Simulation summary

Calculations on Lu-site Y in rock salt LuSe (Fm-3m) (site fraction 1/16) with PET-OMAD-S (machine-learned potential) yield a substitution energy of -0.56 eV.